DFT results

With r²SCAN+rVV10, we obtain for the reaction P-O + HF → P-F + H-O of one molecule with one P-O bond in borophosphosilicate glass with a 3:2:14 molar ratio of boron to phosphorus to silicon (model composition Si28B6P4O75) (at one 1.57 Å bond picked for a low transition state and for a low product, with the attacked P bonded to 4 O, and the leaving O to 1 P and 1 Si at an angle of 151° to the bond, at the transition state) (remark: the glass is a bond-switching model; other bonds change too; the highest of 2 saddles; the H passes by way of another atom; a higher saddle may lie on the way) a Bader charge of the attacked P of 3.78 e, a Bader charge of the leaving O of -1.51 e, a Bader charge of the molecule's F of -0.81 e and a Bader charge of the transferred H of 0.69 e.